Simulation summary

Ac4Ag3CuO4S3Se [Cm] by GGA-PBEsol → ΔE_f -2.0 eV atom⁻¹
Co4NiAg3 [Cmmm] by PET-OMat-S (machine-learned potential) → ΔE_f 0.4 eV atom⁻¹
ordered RhIn0.2Al0.8 [P4/mmm] by r²SCAN+D3(BJ)-ATM → ΔE_f -1.0 eV atom⁻¹
FeNb2O6 [C2/m] by r²SCAN+rVV10 → ΔE_f -2.6 eV atom⁻¹
Al8Mo2W [C2/m] by HSE (remark: doubtful: it includes the strain energy of another functional's geometry) → ΔE_f -0.3 eV atom⁻¹
ScHf3Te8 [C2/m], sheet, 1 layer by r²SCAN+D3(BJ) → ΔE_f -0.9 eV atom⁻¹
Au3LaSr [Cmcm] by vdW-DF3-opt1 (remark: doubtful: it includes the strain energy of another functional's geometry) → ΔE_f -0.8 eV atom⁻¹
Al3In2PdY3 [P-62m] by vdW-DF3-opt2 (remark: doubtful: it includes the strain energy of another functional's geometry) → ΔE_f -0.7 eV atom⁻¹